Relaxed structures from a DFT study of the recoil ejection of Ge from the surface of initially bare Ge(100), with buckled dimers (p(2×2)), then modified (added O: 3.1 per nm²)

They can include metastable forms, forms that only their symmetry keeps from distorting, and reference structures, such as a clean host or a free molecule. Many lattices were held, and may come from another functional. Learned potentials proposed many of the starting structures, and made any amorphous part.

A slab (56 Ge, 16 H and 4 O atoms), relaxed in r2SCAN with the first 32 atoms held:
76
Lattice="11.3135 0 0 0 11.3135 0 0 0 24.5" pbc="T T F"
H 3.683 0.842 2.007
H 9.322 0.855 2
H 4.815 1.974 2.007
H 10.459 1.992 2
H 0.855 3.665 2
H 6.498 3.683 2.007
H 1.992 4.802 2
H 7.63 4.815 2.007
H 3.665 6.511 2
H 9.34 6.498 2.007
H 4.802 7.649 2
H 10.472 7.63 2.007
H 0.842 9.34 2.007
H 6.511 9.322 2
H 1.974 10.472 2.007
H 7.649 10.459 2
Ge 2.828 0 2.938
Ge 8.485 0 2.938
Ge 0 2.828 2.938
Ge 5.657 2.828 2.938
Ge 2.828 5.657 2.938
Ge 8.485 5.657 2.938
Ge 0 8.485 2.938
Ge 5.657 8.485 2.938
Ge 1.414 1.414 4.352
Ge 7.071 1.414 4.352
Ge 4.243 4.243 4.352
Ge 9.899 4.243 4.352
Ge 1.414 7.071 4.352
Ge 7.071 7.071 4.352
Ge 4.243 9.899 4.352
Ge 9.899 9.899 4.352
Ge 8.505 2.798 5.766
Ge 2.763 2.883 5.755
Ge 0.008 5.661 5.772
Ge 5.652 5.661 5.778
Ge 2.867 8.46 5.786
Ge 8.487 8.492 5.757
Ge 0.01 11.31 5.773
Ge 5.652 11.303 5.762
Ge 4.199 1.454 7.078
Ge 7.071 4.208 7.141
Ge 9.92 1.395 7.23
Ge 9.927 7.107 7.164
Ge 1.458 9.901 7.17
Ge 7.071 9.882 7.194
Ge 1.387 4.281 7.267
Ge 4.236 7.035 7.276
Ge 5.588 2.816 8.528
Ge 8.506 5.637 8.515
Ge 2.807 0.099 8.564
Ge 0.066 8.501 8.614
Ge 8.477 11.28 8.637
Ge 11.289 2.831 8.69
Ge 5.755 8.405 8.686
Ge 2.813 5.652 8.756
Ge 4.548 10.227 9.842
Ge 7.008 1.44 9.95
Ge 1.567 1.597 10.117
Ge 4.12 4.051 10.138
Ge 9.707 4.123 10.103
Ge 7.234 7.026 10.13
Ge 9.728 9.698 10.07
Ge 1.53 7.222 10.207
O 5.784 0.109 10.633
Ge 6.296 4.874 10.837
Ge 10.648 6.283 10.849
Ge 0.264 11.008 10.923
O 3.967 9.895 11.551
Ge 7.925 3.12 11.672
Ge 8.947 7.958 11.729
Ge 2.861 2.754 12.038
O 1.177 10.022 12.063
Ge 2.531 8.808 12.302
O 4.039 1.425 12.433
Ge 5.127 0.014 12.56
